First-principles data

| crystal | space group | theory | remark | average electron effective mass [m₀] |
|---|---|---|---|---|
| Na2B2ZrO6 | #166 | mBJ | - | 1.67 |
| La4Te3SeCl4 | #42 | rVV10 | doubtful | 1.40 |